Crystal & Case & Functional & d(F–Si) for the bond to the surface before the kick [Å] & Atoms-in-molecules (AIM) charge on the kicked F before the impulse [e] \\
\hline
dimerized Si(100) (2×1) carrying 0.8 F atoms/nm² on former OH sites of an adlayer of one OH and one H per dimer, with all OH lined up on one side of the row & recoil ejection of F from the surface, kick along the outward normal to the F atom, which has 1 F-Si bond to the surface and lies 0.59 Å below the highest atom, 1.18 nm² cell at 0 K & r²SCAN & 1.63 & -0.87 \\